When monoclinic CsK3Au2BiSb [Pm] is calculated with r2SCAN, the average distance from Sb to its 2 nearest neighbors is 2.661 Å and the average distance from Bi to its 2 nearest neighbors is 2.745 Å.
When monoclinic BaSb2Bi [C2/m] is calculated with r2SCAN, the average distance from Sb to its 2 nearest neighbors is 2.885 Å.
We ran r2SCAN on orthorhombic InAlB2Sb3P [Pmm2] and found that its average distance from Sb to its 2 nearest neighbors is 2.396 Å.